Calculations on SrHgCl4 (space group I41/a) with DFT-HSE06 yield a theoretical direct band gap of 4.09 eV.
With r2SCANh, we obtain for defect chalcopyrite ZnAl$_2$Te$_4$ a theoretical direct band gap of 2.69 eV, a theoretical band gap including spin-orbit coupling of 2.40 eV, a volumetric mass density of 4.82 g/cc and an energy above the lowest-energy combination of other phases of -15 meV atom⁻¹. Experimentally, it has a density of 4.95 g/cm³ (defect chalcopyrite, structure assignment uncertain).
Calculations on MgTeO$_4$ (space group P2/c, monoclinic) with DFT-HSE06 yield a theoretical direct band gap of 3.73 eV.
With r2SCANh, we obtain for CuV$_2$O$_6$ (space group P$\bar{1}$, triclinic) a theoretical direct band gap of 3.08 eV, a volumetric mass density of 3.93 g/cc and an energy above the lowest-energy combination of other phases of -7 meV atom⁻¹.
Calculations on CuSiON (space group Pmc2$_1$, orthorhombic) with DFT-HSE06 yield a theoretical direct band gap of 2.67 eV, a volumetric mass density of 4.05 g/cc and an energy above the lowest-energy combination of other phases of 88 meV atom⁻¹.
With DFT-HSE06, we obtain for Li$_4$Sc$_2$O$_5$ (space group Cmmm, orthorhombic) a theoretical direct band gap of 5.09 eV.
Calculations on Sb$_4$O$_5$Cl$_2$ (space group P2$_1$/c, monoclinic) with rev-vdW-DF2 yield a theoretical direct band gap of 3.04 eV.
With DFT-HSE06, we obtain for Sr$_2$PdO$_3$ (space group Immm, orthorhombic) a theoretical direct band gap of 2.36 eV, a theoretical band gap including spin-orbit coupling of 2.07 eV, a volumetric mass density of 6.08 g/cc and an energy above the lowest-energy combination of other phases of -37 meV atom⁻¹. In experiments on it, the density is 6.06 g/cm³ (X-ray density, X-ray powder diffraction).
With DFT-r2SCAN, we obtain for KZnPO$_4$ (space group Pna2$_1$, orthorhombic) a theoretical direct band gap of 4.78 eV.
Calculations on Tl$_2$CdGeTe$_4$ (space group I$\bar{4}$2m, tetragonal) with DFT-HSE06 yield a theoretical direct band gap of 0.76 eV.
Calculations on GeSiSe$_3$ (space group C2/m, monoclinic) with DFT-HSE06 yield a theoretical direct band gap of 1.59 eV.
With r2SCANh, we obtain for InAl$_2$As$_3$ (space group Cc, monoclinic) a theoretical direct band gap of 2.22 eV, a theoretical band gap including spin-orbit coupling of 2.12 eV, a volumetric mass density of 4.47 g/cc and an energy above the lowest-energy combination of other phases of 5 meV atom⁻¹.
Calculations on Ba$_5$Sb$_2$O$_2$ (space group P4/mmm, tetragonal) with DFT-HSE06 yield a theoretical direct band gap of 0.88 eV.
Calculations on Bi3SbSe6 (space group P21/m) with DFT-HSE06 yield a theoretical direct band gap of 1.22 eV.
With DFT-HSE06, we obtain for rhombohedral PbNb$_2$O$_6$ (space group R3m, rhombohedral) a theoretical direct band gap of 3.98 eV.
With DFT-HSE06, we obtain for YAlN$_2$ (space group Pna2$_1$, orthorhombic) a theoretical direct band gap of 3.61 eV, a volumetric mass density of 4.38 g/cc and an energy above the lowest-energy combination of other phases of 181 meV atom⁻¹.